* SrFeTeO₆ in #163: r2SCAN+U electric field gradient (EFG) Vzz at strontium nuclei -5.38 ×10²¹ V/m², asymmetry parameter η of the Sr EFG tensor 0.28, absolute value of the nuclear quadrupole coupling constant of strontium 39.7 MHz, maximum strontium nuclear quadrupole resonance (NQR) frequency 6.57 MHz, electric field gradient (EFG) Vzz at iron nuclei -1.66 ×10²¹ V/m², asymmetry parameter η of the Fe EFG tensor 0.98
* CrPaO5 in C2: r2SCAN meta-GGA electric field gradient (EFG) Vzz at chromium nuclei 1.92 ×10²¹ V/m², asymmetry parameter η of the Cr EFG tensor 0.85, absolute value of the nuclear quadrupole coupling constant of chromium 6.97 MHz, maximum chromium nuclear quadrupole resonance (NQR) frequency 3.88 MHz
* lithium magnesium osmium oxide (Li₃Mg₂OsO₆) in #12: r2SCAN meta-GGA electric field gradient (EFG) Vzz at magnesium nuclei 0.36 ×10²¹ V/m², asymmetry parameter η of the Mg EFG tensor 0.24, absolute value of the nuclear quadrupole coupling constant of magnesium 1.71 MHz, maximum magnesium nuclear quadrupole resonance (NQR) frequency 0.507 MHz
* K₂Na₂Sb₂F₁₀·3H₂O in #63: r2SCAN meta-GGA electric field gradient (EFG) Vzz at potassium nuclei 0.44 ×10²¹ V/m², asymmetry parameter η of the K EFG tensor 0.53, absolute value of the nuclear quadrupole coupling constant of potassium 0.645 MHz, maximum potassium nuclear quadrupole resonance (NQR) frequency 0.338 MHz, electric field gradient (EFG) Vzz at sodium nuclei -0.33 ×10²¹ V/m², asymmetry parameter η of the Na EFG tensor 0.93